[GGA-PBEsol] In2HfSiO7 (Cm, #8): theoretical E_gap = 2.72 eV